Ti3Ir2In3 (P-62m, No. 189) by BEEF-vdW -> calculated band gap 0.00 eV
CaVGe3 (11-20) surface (P63/mmc, No. 194), thickness t = 12.3 Å by r2SCAN meta-GGA (remark: doubtful: the cells may be in different spin or electronic states, so their differences needn't come from the stated change) -> near-Fermi-level density of states (DOS, window half-width ≈ 0.2 eV) 0.446 states/eV per atom
Sr3CaS4 (P4/mmm), (110) surface, 14.7 Å film by vdW-DF2 -> E_vac − E_VBM 4.96 eV
Pb3SnS4 (010) surface (C2/m, No. 12), thickness t = 6.2 Å by r2SCAN meta-GGA (remark: doubtful) -> WF 3.74 eV
Ba2SrWO6 (C2/m, No. 12) by rMS-RPBEl (remark: doubtful: it includes the strain energy of another functional's geometry) -> E_f -2.57 eV/atom
Ti3Pt2NiSi3 (Imm2, No. 44) by SevenNet-l3i5+D3(BJ) (machine-learned potential) -> lowest Γ-point phonon frequency excluding acoustic modes (imaginary reported as negative) 84.20 cm-1
CaAg2GaS4 (I-42m, No. 121), O incorporated on the S sublattice, substitution level 1/16 by r2SCAN meta-GGA -> substitution energy E_sub -1.03 eV
TaCo4Al5 (P4/mmm, No. 123) by DFT (PBEsol) -> compression modulus 186 GPa
Ba2PtAl2 (R-3m), (11-20) surface, 6.4 Å film by HSE06 hybrid DFT -> near-Fermi-level density of states (DOS, window half-width ≈ 0.2 eV) 0.687 states/eV per atom
AcYTl2Se4 (P2/m, No. 10), Cd incorporated on the Tl sublattice (site 1 of 2), substitution level 1/8 by DFT (PBEsol) (remark: doubtful: the moment doesn't fit the electron count, so bands are partly filled on this k-mesh) -> total spin magnetic moment of the cell 0.658 Bohr magnetons, maximum site-projected spin moment 0.213 Bohr magnetons
Ca3Sc2HfAs6 (C2/m, No. 12) by DFT-LDA -> near-Fermi-level density of states (DOS, window half-width ≈ 0.4 eV) 0.429 states/eV per atom
Ba6RuPtPd8Au8 (P2) by r2SCAN meta-GGA -> volume 21.5 Å³/atom